First-principles data

With r2SCAN, we obtain for tetragonal Ag2HgSnS4 (I-42m, tetragonal) (-1% uniaxial strain along [001]) a volume of 24.7 Å³/atom. With HSE06, we obtain for hexagonal TiNiGe (P-6m2, hexagonal) a volume of 13.6 Å³/atom. Calculations on Cs2BaCd2Se4 (C2/m) with r2SCAN yield a volume of 35.8 Å³/atom. With PET-OMat-S (machine-learned potential), we obtain for monoclinic Li2Ba2ZrS5 (C2/m, monoclinic) a volume of 23.8 Å³/atom.